Simulation summary

Within PBEsol, anatase TiO₂:La,V (1 La and 1 V at Ti sites, 16-formula-unit cell) (lowest arrangement found, stress-free, space group P1, the ideal anatase cell's axes a ≤ b) (remark: not checked against measurements; includes local shifts around the defects) is found to have an average polar displacement of Ti along a of 0.004 Å, a mean polar off-centring of titanium along the b axis of 0.004 Å and an average polar shift of Ti in the c direction of 0.049 Å.
Within PW6B95-D3(BJ)//ωB97X-D3(BJ), the product complex for the gas-phase ligand-exchange reaction VCl₄ + AlH(CH₃)₂ → VHCl₃ + Al(CH₃)₂Cl (doublet) (remark: not checked against measurements) is found to have an enthalpy at 298 K with respect to the infinitely separated reactants of -125.3 kJ mol⁻¹.
Within HSE06, V_Ga near the interface of Si₃N₄ on the polar faces of Al₀.₂₅Ga₀.₇₅N (5.8 Å into the Al0.25Ga0.75N from interface 1, the metal face, (0001), of Al0.25Ga0.75N against Si3N4, at a site bonded to 4 N) (remark: one site in one model; the defect moves or rebonds away from this site; this method missed its lab check) is found to have a (+3/+2) charge transition level above the VBM of amorphous Si₃N₄ of 0.37 eV, a CTL (+3/+2) depth below the a-Si₃N₄ CBM of 4.07 eV, a Fermi level position above the Al₀.₂₅Ga₀.₇₅N VBM where the stable charge state changes between +2 and 0 of 1.22 eV, a (+2/0) charge transition level below the CBM of Al₀.₂₅Ga₀.₇₅N of 2.50 eV, a (+2/0) charge transition level above the VBM of amorphous Si₃N₄ of 0.40 eV and a CTL (+2/0) depth below the a-Si₃N₄ CBM of 4.05 eV.
Within B3LYP-D4/C-PCM, the transition state in the aqueous cleavage of the Ge-H bond of GeH3-H by HF with H3O⁺ (3 further explicit waters, etchant at 1 mol/L, its parts already together, direct path with no adduct; at this point: Ge-F forms, Ge-H breaks and 3 H transfers) is found to have an interatomic distance r(Ge-H) for the bond to the departing group of 1.770 Å, an imaginary-mode frequency νi (magnitude) of 887 cm^-1, a Ge···F distance for the bond being formed of 2.121 Å and a ∠(incoming group···central atom–leaving group) of 178 °.
cyclo[CH₂CHCHCHCHCH]/C54-TiSi₂(131), Si/Ti termination, axes a < b < c was studied in rev-vdW-DF2, where its shortest C–Ti bond length between adsorbate and surface equals 2.25 Å, its shortest C–Si bond length between adsorbate and surface equals 1.97 Å and its longest carbon-carbon bond length in the adsorbate equals 1.53 Å.
A C atom (in C5H14NOSn; bonded to 3 H and N; one of 2 alike) of the adsorbed product of the step O-Sn(iPr)(NMe2)2* + H2O → O-Sn(iPr)(NMe2)(OH)* + HNMe2 (earlier: Sn(iPr)(NMe2)3 binds at O-H and loses NMe2 as HNMe2) on hydroxylated wz-ZnO(0001) (5.6 μ-OH nm⁻²) (coverage 0.92 per nm²) was studied in r²SCAN ΔSCF on r²SCAN+rVV10 geometries (remark: its lab check passed, but had no case like this; the slab has an unscreened polarization field; the slab's own field lowers the top's lines by roughly 0.2 eV against the substrate's; the product may have lower forms), where its C 1s binding energy (referenced to the vacuum level of the adsorbate-free surface, calibrated to one measured line) equals 288.63 eV.
A surface O atom (bonded to Zr, and to Zr of the adsorbate; 0.3 Å above the adsorbate-free surface's top heavy atom) beside the adsorbed product of the step O-H* + (O)2Zr(C5H5)(NMe2)* → (O)3Zr(C5H5)* + HNMe2 (earlier: ZrCp(NMe2)3 binds at O-H and loses NMe2 as HNMe2, then the grafted group loses NMe2 as HNMe2 to another O-H) on hydroxylated m-ZrO₂(1̄11) at a bridging OH coverage of 4.5 nm⁻² (coverage 0.75 per nm²) was studied in HSE06 ΔSCF on r²SCAN+rVV10 geometries (remark: its lab check passed, but had no case like this; the product may have lower forms), where its O 1s binding energy (referenced to the vacuum level of the adsorbate-free surface, calibrated to one measured line) equals 534.16 eV and its ΔBE(O 1s) vs. the substrate peak equals -0.47 eV.
An O atom (bonded to 1 In and 2 Ga; 2.95 Å from the defect) at an O vacancy holding one H (charge -1; as H on metal; the missing O was bonded to 1 In, 2 Ga and 1 Zn; nearest metals Ga at 1.7 Å, Zn at 2.1 Å, In at 2.3 Å, Ga at 2.6 Å and Ga at 3.4 Å) in amorphous phase of In-Ga-Zn-O with 1:4:1 cation stoichiometry was studied in r2SCAN (remark: not checked against measurements; a learned potential made the glass; metals trap two of the electrons, and in HSE06 such forms are almost never as stable as charge +1; includes a lasting rearrangement of the glass; without the cell's charged background, about 0.2 eV higher per unit of positive charge; with the core hole its sign may differ), where its initial-state chemical shift of the O 1s binding energy from its mean in the defect-free film equals -0.01 eV and its initial-state ΔBE(O 1s) vs. the same atom without the defect equals -0.05 eV.
the aqueous cleavage of the Ta-O bond of TaO(OH)2-OTaO(OH)2 (a cluster model of Ta2O5) by OH⁻ (2 further explicit waters, etchant at 1 mol/L, hydrolysis) was studied in ωB97M-V/SMD//B3LYP-D4 (remark: this method missed its lab check; includes the metal's uptake of water; the metal may hold too few waters; forms with a further bridge, which can be much lower, were left out), where its electronic energy of the pre-reaction complex with respect to the separated reactants equals -208.3 kJ mol⁻¹, its electronic energy of the transition state relative to the separated reactants (Ta-O breaks and H transfer) equals -157.4 kJ/mol and its electronic energy of the post-reaction complex with respect to the separated reactants equals -150.0 kJ mol⁻¹.
B1 CaO with 2 substitutional Ba on the Ca sublattice per 16-formula-unit supercell (one quasi-random cell, stress-free, space group Fmmm) was studied in PBEsol (remark: not checked against measurements), where its ω_min of the optical phonons at Γ (32-atom cell, nonanalytic term excluded) equals 93 cm^-1 and its highest optic-mode wavenumber at the Brillouin-zone centre (cell of 32 atoms, LO–TO splitting omitted) equals 501 cm^-1.
oxygen interstitial close to the amorphous HfO₂/amorphous InGa₃Zn₂O₈ interface (0.0 Å into the amorphous HfO2 from interface 2, bonded to 2 O at charge +2, bonded to 2 Hf + 1 In + 1 Zn at charge -2) was studied in HISS (remark: one site in one model; the defect moves or rebonds away from this site; its depth differs with its charge; the same calculation in HSE06 missed its lab check), where its (+1/0) charge transition level above the VBM of amorphous InGa₃Zn₂O₈ equals 1.57 eV.
Within TASK, a Si dangling bond (backed by three Si) with B in place of the Si near the interface of nitrided SiO2 on Si(001) (1.4 Å into the Si from interface 1) (remark: one site in one model; the same calculation in HSE06 missed its lab check) is found to have a (0/-1) charge transition level above the Si VBM of 0.74 eV.
Within ωB97M-V/SMD//B3LYP-D4 with no outer waters, the aqueous conversion of [La(C5H7O2)(OH)(H2O)4]⁺ (distorted pentagonal bipyramidal, singlet, ligand bound by 2 carbonyl O) to [La(C5H7O2)(OH)(H2O)3]⁺ (trigonal prismatic, singlet, ligand bound by 2 carbonyl O) (balanced by liquid water; ligand, in any protonation state: acetylacetonate) (remark: not checked against measurements) is found to have a ΔG° at 25 °C of 3.6 kJ mol⁻¹.
the Si(NH₂)₃-NH₂ + H₃PO₄ reaction in water (Si–N bond breaking, silicon nitride cluster model) (no further explicit waters, etchant at 1 mol/L, associative path) was studied in PBE0-D3(BJ)/SMD//B3LYP-D4 (remark: this method missed its lab check; ωB97M-V's Si-N barriers are far below those from measured etch rates), where its effective activation Gibbs energy at 25 °C (maximum rise above the lowest preceding minimum, reactants included) equals 38.1 kJ mol⁻¹ and its log10 of the Eyring rate constant per bond (s⁻¹) at 25 °C and 1 M etchant equals 6.1.
Within r2SCAN, a Ga atom (with a share of the trapped electrons; neighbours O at 1.91, 1.93 and 1.96 Å; nearest metal Zn at 2.37 Å; 2.37 Å from the defect) at an O vacancy holding one H (charge -1; as H on metal; the missing O was bonded to 2 Ga and 1 Zn; nearest metals Zn at 1.8 Å, Ga at 1.8 Å, Ga at 2.4 Å, Ga at 3.0 Å and Ga at 3.2 Å) in amorphous Ga-Zn mixed oxide with a molar Ga-to-Zn ratio of 2:1 (remark: not checked against measurements; a learned potential made the glass; it may ionize in a larger cell; metals trap two of the electrons; without the cell's charged background, about 0.2 eV higher per unit of positive charge; with the core hole its sign may differ) is found to have an initial-state chemical shift of the Ga 1s binding energy from its mean in the defect-free film of -0.51 eV and an initial-state ΔBE(Ga 1s) vs. the same atom without the defect of -0.08 eV.
A boron-for-zinc substitution in ordered Mg₀.₅Zn₀.₅O in Pmc2₁ (an ordered alloy) was studied in DD-RSH-CAM, where its dNN(B–O) at q = +1 equals 1.53 Å and its Δr(B) from the lattice site, q = +1 equals 0.03 Å.